Computed values

CeNi2SiGe in I4mm, (100) surface, 4.1 Å film; PBE; surface energy per unit area: 1.4 J m-2
Mo2CoS4 in C2/m, No. 12, (100) surface, film thickness 11.3 Å; PET-OMAD-S (machine-learned potential); surface energy per unit area: 2.7 J m-2
SnS in Pnma, (010) surface, 4.0 Å film; WC (remark: doubtful: it includes the strain energy of another functional's geometry); surface energy per unit area: 0.4 J m-2
CdO in Fm-3m, (001) surface, 7.1 Å film; MACE-MPA-0 (machine-learned potential); surface energy per unit area: 0.5 J m-2 [observed: CdO (Fm-3m): mean surface energy 0.5 J/m² (rough surface enthalpy from heat of dissolution of powder, heat of solution calorimetry)]
dhcp aluminum, (0001) surface, film thickness 7.0 Å; EAM (force field); surface energy per unit area: 0.9 J m-2 [observed: Al (Fm-3m): mean surface energy 1.14 J/m² (in ultra high vacuum or helium)]
Si2CGe in P-4m2, No. 115, (100) surface, film thickness 15.6 Å; r2SCAN (remark: doubtful: it includes the strain energy of another functional's geometry); surface energy per unit area: 0.6 J m-2
sodium zinc antimonide (NaZnSb) in P4/nmm, No. 129, (100) surface, film thickness 6.6 Å; LDA; surface energy per unit area: 0.6 J m-2
LiAgSe in P21, (100) surface, 8.2 Å film; PBEsol; surface energy per unit area: 0.4 J m-2
CoFe in Imma, No. 74, (001) surface, film thickness 15.9 Å; PBEsol; surface energy per unit area: 2.6 J m-2
vacancy-ordered double perovskite cesium hexachlorotungstate(IV), (110) surface, film thickness 3.6 Å; r2SCAN; surface energy per unit area: 0.2 J m-2
Sn2ZnO3 in C2/m, No. 12, (100) surface, film thickness 4.4 Å; PBEsol; surface energy per unit area: 0.6 J m-2
BaSrO2 in P4/mmm, No. 123, (110) surface, film thickness 13.6 Å; optB88-vdW (remark: doubtful: it includes the strain energy of another functional's geometry); surface energy per unit area: 0.6 J m-2
CrCo2Si in Fm-3m, (110) surface, 7.9 Å film; optB88-vdW (remark: doubtful: it includes the strain energy of another functional's geometry); surface energy per unit area: 2.3 J m-2
Re2Ni4GaAl in C2/m, No. 12, (100) surface, film thickness 10.6 Å; PET-OMat-S (machine-learned potential); surface energy per unit area: 2.2 J m-2
sanmartinite (zinc tungstate), (001) surface, film thickness 9.8 Å; PBE (remark: doubtful: it includes the strain energy of another functional's geometry); surface energy per unit area: 0.8 J m-2
Zr3CN2 in I4/mmm, (001) surface, 20.8 Å film; PET-MAD-S 1.6 (machine-learned potential); surface energy per unit area: 1.3 J m-2
Al2AsSb in P3m1, No. 156, (11-20) surface, film thickness 6.3 Å; PET-OMAD-S (machine-learned potential); surface energy per unit area: 0.6 J m-2
LaRu2Si2 in I4/mmm, No. 139, (100) surface, film thickness 8.4 Å; r2SCAN (remark: doubtful: it includes the strain energy of another functional's geometry); surface energy per unit area: 2.1 J m-2
Cd4SSeTe2 in R3m, No. 160, (11-20) surface, film thickness 4.4 Å; r2SCAN; surface energy per unit area: 0.2 J m-2
CdHg4S5 in I-4m2, No. 119, (100) surface, film thickness 6.4 Å; PBE; surface energy per unit area: 0.2 J m-2
HgZnSeTe in R3m, (11-20) surface, 4.3 Å film; r2SCAN; surface energy per unit area: 0.2 J m-2
FeNiB in Ima2, No. 46, (010) surface, film thickness 7.5 Å; PBEsol; surface energy per unit area: 3.2 J m-2
wurtzite AlN in P63mc, (10-10) surface, 8.1 Å film; PET-OMAD-S (machine-learned potential); surface energy per unit area: 2.2 J m-2
MgCdZn2S4 in R3m, No. 160, (11-20) surface, film thickness 5.9 Å; vdW-DF-cx (remark: doubtful: it includes the strain energy of another functional's geometry); surface energy per unit area: 0.7 J m-2